SnSi5 (Imm2)
functional: DFT (PBEsol)
volume: 22.1 Å³/atom

Hg2CdS3 (Cm, #8)
functional: PBEsol+D3(BJ)
volume: 24.2 Å³/atom

Pb2SSe (Amm2, #38)
functional: DFT (LDA)
volume: 25.8 Å³/atom

Na2CuCl3 (P-3m1), at 12 GPa
functional: DFT (PBEsol)
volume: 16.0 Å³/atom